Task: estimate the r²SCAN result for Sn$_{4}$Mn$_{6}$ZrGe$_{2}$ in P6/mmm, #191.
Answer: number of 5p electrons per tin atom in filled states 2.9, normalized first moment of the occupied Sn 5p projected density of states about E$_{F}$ -3.47 eV, number of 4s electrons per germanium atom in filled states 1.5, normalized first moment of the occupied Ge 4s projected density of states about E$_{F}$ -9.28 eV, number of 4p electrons per germanium atom in filled states 3.2 and normalized first moment of the occupied Ge 4p projected density of states about E$_{F}$ -3.54 eV

Task: estimate the r²SCAN result for Ba2Ir3ZnSn4 in P-4m2.
Answer: number of 5p electrons per barium atom in filled states 6.0, normalized first moment of the occupied Ba 5p projected density of states about E$_{F}$ -13.29 eV, number of 5d electrons per iridium atom in filled states 8.3, normalized first moment of the occupied Ir 5d projected density of states about E$_{F}$ -2.18 eV, number of 3d electrons per zinc atom in filled states 10 and normalized first moment of the occupied Zn 3d projected density of states about E$_{F}$ -7.63 eV

Q: What does r2SCAN+rVV10 give for K2In2As3 in P21/c?
A: The number of 3p electrons per potassium atom in filled states is 6.0, the band center ε_3p − E$_{VBM}$ of occupied K states is -14.36 eV, the number of 5s electrons per indium atom in filled states is 1.1, the band center ε_5s − E$_{VBM}$ of occupied In states is -5.36 eV, the number of 5p electrons per indium atom in filled states is 1.8 and the number of 4s electrons per arsenic atom in filled states is 1.6.

Task: estimate the r²SCAN result for Sc4Mo2Sn3C3 in C2/c.
Answer: number of 5p electrons per tin atom in filled states 2.8, normalized first moment of the occupied Sn 5p projected density of states about E$_{F}$ -3.18 eV, number of 2p electrons per carbon atom in filled states 3.3 and normalized first moment of the occupied C 2p projected density of states about E$_{F}$ -3.59 eV

Task: estimate the r²SCAN result for TaY$_{3}$N$_{4}$ in Cmmm, #65.
Answer: number of 4d electrons per yttrium atom in filled states 1.6, normalized first moment of the occupied Y 4d projected density of states about E$_{F}$ -3.96 eV, number of 5d electrons per tantalum atom in filled states 3.0, normalized first moment of the occupied Ta 5d projected density of states about E$_{F}$ -4.32 eV, number of 2p electrons per nitrogen atom in filled states 4.1 and normalized first moment of the occupied N 2p projected density of states about E$_{F}$ -4.40 eV

Q: What does r2SCAN+rVV10 give for chalcopyrite lithium indium diselenide?
A: The number of 5s electrons per indium atom in filled states is 1.0, the band center ε_5s − E$_{VBM}$ of occupied In states is -5.48 eV, the number of 5p electrons per indium atom in filled states is 1.6, the number of 4p electrons per selenium atom in filled states is 4.8 and the band center ε_4p − E$_{VBM}$ of occupied Se states is -1.60 eV.

Task: estimate the r2SCAN+rVV10 result for PaInNaBr$_{6}$ in P$\bar{3}$1c, #163.
Answer: number of 5s electrons per indium atom in filled states 1.9, band center ε_5s − E$_{VBM}$ of occupied In states -3.20 eV, number of 5p electrons per indium atom in filled states 0.8, number of 6d electrons per protactinium atom in filled states 2.2, number of 5f electrons per protactinium atom in filled states 1.8 and band center ε_5f − E$_{VBM}$ of occupied Pa states -1.24 eV

Q: What does r²SCAN give for In$_{2}$CaGe in P4/mmm, #123?
A: The number of 5s electrons per indium atom in filled states is 1.3, the normalized first moment of the occupied In 5s projected density of states about E$_{F}$ is -5.16 eV, the number of 5p electrons per indium atom in filled states is 2.1, the normalized first moment of the occupied In 5p projected density of states about E$_{F}$ is -3.14 eV, the number of 4s electrons per germanium atom in filled states is 1.7 and the normalized first moment of the occupied Ge 4s projected density of states about E$_{F}$ is -7.71 eV.